CsAl(CN2)2 (Pnma) | r2SCAN+rVV10 | formation energy: -0.63 eV/atom
Hf₂IrAl₃ (P6₃/mmc) | r2SCAN | formation energy: -0.79 eV/atom
V₂WRe (P4₂/mmc) | r2SCAN | formation energy: -0.17 eV/atom
SbOF₂ (P1̄) | HSE06+D3 | formation energy: -1.81 eV/atom
TiNbN₂ (R3̄m) | r2SCAN | formation energy: -1.55 eV/atom
RbSnBi (Pnma) | r2SCAN | formation energy: -0.33 eV/atom
Lu₃As₂Se (Immm) | r2SCAN | formation energy: -1.79 eV/atom
Li2BeGeS4 (I-4) | r2SCAN | formation energy: -1.09 eV/atom
BaSrCeO₄ (Pmc2₁) | r2SCAN | formation energy: -3.28 eV/atom
La₄O₄Se₃ (Amm2) | r2SCAN+rVV10 | formation energy: -3.16 eV/atom
Ti₅CuBi₃ (P6₃/mcm) | r2SCAN | formation energy: -0.22 eV/atom
Mg3Sb4Si(BF4)4F18 (R3) | r2SCAN+rVV10 | formation energy: -3.06 eV/atom
Lu3AsSeS (Imm2) | r2SCAN | formation energy: -1.88 eV/atom
baddeleyite-type TaON | r2SCANh | formation energy: -2.20 eV/atom
MnCoAl2 (I4/mmm) | r2SCAN | formation energy: -0.35 eV/atom
YAg₃ (Pmmn) | r2SCAN | formation energy: -0.25 eV/atom
Zn₂SnSiN₄ (Pmn2₁) | r2SCAN | formation energy: -0.51 eV/atom
RaBa (Cmcm) | r2SCAN | formation energy: 0.05 eV/atom
Mo2Os2N (R-3m) | vdW-DF-cx | formation energy: -0.27 eV/atom
LiSiP3 (P-421m) | HSE06 | formation energy: -0.27 eV/atom
FeAlN₂ (P4̄m2) | r2SCAN | formation energy: -0.86 eV/atom
Mg₂HgCdSe₄ (I4̄2m) | r2SCAN+rVV10 | formation energy: -0.96 eV/atom
TiMo₃N₄ (Fmm2) | r2SCAN | formation energy: -0.86 eV/atom
Mn7FeO16(NO2) (P1) | r2SCAN+U | formation energy: -1.60 eV/atom